According to GGA-PBEsol, cubic Al8 As1 N7 [F-43m] has a formation energy referenced to the F-43m phases of AlAs and AlN of 246.0 meV atom⁻¹, a Poisson's ratio νH in the Hill approximation of 0.274, a calculated Vickers hardness (empirical relation) of 13.52 GPa, a speed of sound (longitudinal, polycrystalline) of 9.155 km/s, a transverse wave speed cT in a polycrystalline solid of 5.109 km/s and a θD^el of 744.6 K.